Relaxed structures from a DFT study of the reaction OH* → H* + O* on Al/Rh-terminated RhAl(110) precovered with 5.9 Al(CH3) per nm²

They can include metastable forms and reference structures, such as a clean host or a free molecule. Learned potentials proposed many of the starting structures, and made any amorphous part.

A slab (Al38C6H18Rh32), relaxed in rev-vdW-DF2 with the first 32 atoms held:
94
Lattice="10.3569 0 0 -3.4523 9.7646 0 0 0 25" pbc="T T F"
Rh 0.863 1.221 6
Al 3.452 1.221 6
Rh 6.042 1.221 6
Al 8.631 1.221 6
Al 0 3.662 6
Rh 2.589 3.662 6
Al 5.178 3.662 6
Rh 7.768 3.662 6
Rh -0.863 6.103 6
Al 1.726 6.103 6
Rh 4.315 6.103 6
Al 6.905 6.103 6
Al -1.726 8.544 6
Rh 0.863 8.544 6
Al 3.452 8.544 6
Rh 6.042 8.544 6
Al 0 0 8.114
Rh 2.589 0 8.114
Al 5.178 0 8.114
Rh 7.768 0 8.114
Rh -0.863 2.441 8.114
Al 1.726 2.441 8.114
Rh 4.315 2.441 8.114
Al 6.905 2.441 8.114
Al -1.726 4.882 8.114
Rh 0.863 4.882 8.114
Al 3.452 4.882 8.114
Rh 6.042 4.882 8.114
Rh -2.589 7.324 8.114
Al 0 7.324 8.114
Rh 2.589 7.324 8.114
Al 5.179 7.324 8.114
Rh 0.882 1.206 10.217
Al 3.447 1.223 10.231
Rh 6.036 1.22 10.235
Al 8.632 1.221 10.227
Rh 2.63 3.638 10.217
Al 0.01 3.684 10.227
Al 5.176 3.665 10.233
Rh 7.751 3.682 10.222
Rh -0.904 6.127 10.217
Al 1.717 6.08 10.227
Rh 4.333 6.082 10.222
Al 6.908 6.099 10.233
Al -1.721 8.542 10.23
Al 3.451 8.543 10.227
Rh 6.047 8.544 10.235
Rh 0.845 8.558 10.217
Al 5.164 0.004 12.333
Al 6.926 2.433 12.29
Rh 9.468 2.403 12.299
Al 1.634 2.502 12.341
Rh 0.864 4.882 12.252
Al 0.094 7.262 12.339
Al 5.158 7.331 12.29
Rh 2.616 7.361 12.299
Al -3.437 9.76 12.333
Rh 2.59 -0.001 12.441
Rh 4.296 2.453 12.449
Al -1.657 4.828 12.435
Al 3.384 4.936 12.436
Rh 6.042 4.882 12.445
Rh -2.57 7.311 12.448
Rh 7.768 0 12.466
Al 8.77 1.33 14.321
Al 3.316 8.434 14.321
Al 3.216 1.379 14.368
Al 5.345 3.537 14.367
Al 6.74 6.226 14.367
Al -1.485 8.38 14.367
C 9.052 1.313 16.268
C 2.764 1.684 16.265
C 5.786 3.216 16.268
C 6.308 6.548 16.269
C -1.017 8.058 16.258
C 3.044 8.45 16.27
H 1.77 1.271 16.498
H 5.75 2.141 16.501
H 2.732 2.765 16.475
H 6.796 3.581 16.511
H 5.299 6.184 16.518
H -0.982 6.975 16.455
H 6.345 7.624 16.502
H -0.022 8.47 16.484
H 9.671 0.443 16.55
H -0.77 2.22 16.592
H 2.513 7.542 16.596
H 2.425 9.319 16.555
H 8.115 1.242 16.84
H 3.985 8.523 16.835
H 5.082 3.72 16.949
H 7.016 6.045 16.947
H 3.483 1.23 16.964
H -1.729 8.504 16.969
